The Auᵢ defect in beta-silicon nitride (M_tot = 0 μ_B at q = +1, M_tot = 1 μ_B at q = 0) was studied in HSE06 hybrid DFT (remark: such barriers missed their lab check, and real ones can be far lower), where its classical barrier for electron capture at charge state +1 (configuration-coordinate diagram) equals 0.58 eV, its Marcus barrier height for electron trapping at the defect with charge +1 equals 0.59 eV, its hole capture barrier Eb (classical, CCD, initial charge state q = 0) equals 2.04 eV and its Marcus barrier for hole capture in charge state 0 equals 1.41 eV.
The Rh_Hf defect in monoclinic hafnium oxide [P2₁/c, No. 14] (M_tot = 1 μ_B at q = -4, M_tot = 0 μ_B at q = -5) was studied in HISS (remark: one charge is never the lowest (negative U); such barriers missed their lab check, and real ones can be far lower), where its classical barrier for electron capture at charge state -4 (configuration-coordinate diagram) equals 0.11 eV and its Marcus barrier height for electron trapping at the defect with charge -4 equals 0.09 eV.
B on Si's site next to a vacancy of O in alpha-quartz SiO2 [P3221] (net spin 0 μB at charge +1 and 1 μB at charge 0, in a metastable form at charge +1) was studied in r2SCAN meta-GGA (remark: the carrier changes its orbital on the way; one vibration describes it poorly; such barriers missed their lab check, and real ones can be far lower), where its hole capture barrier Eb (classical, CCD, initial charge state q = 0) equals 0.07 eV and its Marcus barrier for hole capture in charge state 0 equals 0.01 eV.
The (Te_Si–V_Si) defect complex in diamond cubic silicon [Fd3̄m, No. 227] (M_tot = 1 μ_B at q = +1, M_tot = 2 μ_B at q = 0) was studied in HSE06 hybrid DFT (remark: the spin is unsure; the carrier changes its orbital on the way; from an extrapolated curve; such barriers missed their lab check, and real ones can be far lower), where its classical barrier for electron capture at charge state +1 (configuration-coordinate diagram) equals 0.22 eV and its hole capture barrier Eb (classical, CCD, initial charge state q = 0) equals 0.11 eV.
Within r2SCAN meta-GGA, Tc on Ga's site in beta-Ga2O3 [C2/m] (on the Ga site with 6 O neighbours at a mean 2.00 Å, net spin 1 μB at charge +3 and 2 μB at charge +2, in a metastable form at charge +3) (remark: one charge would lose its carrier to a band; the host also self-traps holes; such barriers missed their lab check, and real ones can be far lower) is found to have a hole capture barrier Eb (classical, CCD, initial charge state q = +2) of 0.35 eV.
Within DD-r²SCAN, interstitial Au in wurtzite GaN [P63mc] (net spin 0 μB at charge +1 and 1 μB at charge 0, in a metastable form at charge +1) (remark: one vibration describes it poorly; such barriers missed their lab check, and real ones can be far lower) is found to have a classical barrier for electron capture at charge state +1 (configuration-coordinate diagram) of 0.09 eV.
A vacancy of Ga next to a vacancy of O in InGaZnO4 [P2/m] (with its cations ordered, on the O site with 2 Ga + 2 Zn neighbours at a mean 2.03 Å, net spin 1 μB at charge +2 and 2 μB at charge +1, in a metastable form at charge +1) was studied in DD-r²SCAN (remark: one charge is never the lowest (negative U); from an extrapolated curve; such barriers missed their lab check, and real ones can be far lower), where its classical barrier for electron capture at charge state +2 (configuration-coordinate diagram) equals 0.11 eV, its Marcus barrier height for electron trapping at the defect with charge +2 equals 0.14 eV and its Marcus barrier for hole capture in charge state +1 equals 1.00 eV.